{"formula": "YAlS3", "sg": "Pnma", "xc": "r2SCAN meta-GGA", "calculated band gap [eV]": 2.69}
{"formula": "Tl2GeTe3", "sg": "P21/c", "xc": "r2SCAN+rVV10", "heat of formation [eV per atom]": -0.25}